Computed values

- Au3Pd8, slab cut parallel to the (100) plane, about 8 Å thick ({510} on the underlying cubic axes), with Pt for the outermost Pd: DFT-HSE06 work function φ 5.2 eV
- In3GaAl4P8 in P3m1, neutral P vacancy (site 3 of 8), 48-atom cell: DFT-HSE06 (remark: doubtful) computed maximum gap around the Fermi energy 0.673 eV, total magnetic moment per cell 1 Bohr magnetons
- Cu2Zn10Zr in P-1, substitutional magnesium impurity at the zinc site (10-fold site), 1 in 20: DFT (LDA) (remark: doubtful: it includes the strain energy of another functional's geometry) substitution energy 0.7 eV
- AsLa2PPdPt in Cm: DFT-PBEsol N(E) within ~0.4 eV of EF 0.393 states/eV per atom, mixing enthalpy with respect to P-6m2 La2PtPdP2 and P-6m2 La2PtPdAs2 -0.074 meV per atom